Simulation summary

We ran transition-state theory on r2SCAN+rVV10 on tricarbonyl(trimethylenemethane)ruthenium adsorbed on (2×1) oxygen-covered W(110) surface (½ ML in threefold sites) (1.13 nm² cell, gas at 10 Pa) (remark: not checked against measurements; a bond of the adsorbed molecule is much longer than in the gas; a lower, reacted state exists) and found that its log10 of the equilibrium fractional coverage by the intact molecule at 250 °C, ignoring reactions is -4.5.